compound	system	theory	remark	(+1/-1) charge transition level above the VBM of β-Ga2O3 [eV]
interstitial H close to the a-SiO2/(010)-oriented β-Ga2O3 interface	0.0 Å into the β-Ga2O3 from interface 2, bonded to 1 O at charge +1, bonded to 1 Ga at charge -1	HISS	one site in one model; the same calculation in HSE06 missed its lab check	5.04